Computed values

| crystal | space group | functional | result |
|---|---|---|---|
| cinnabar-type mercuric oxide | - | rev-vdW-DF2 | modulus of rigidity (Hill average) 14.41 GPa; Hill-averaged Young's modulus 38.28 GPa; elastic stiffness coefficient c$_{11}$ 55.61 GPa; elastic stiffness coefficient c$_{12}$ 23.60 GPa; elastic stiffness coefficient c$_{13}$ 27.87 GPa; elastic stiffness coefficient c$_{33}$ 66.27 GPa |
| PbSSrTe | R3m | DFT (LDA) | compression modulus 50 GPa |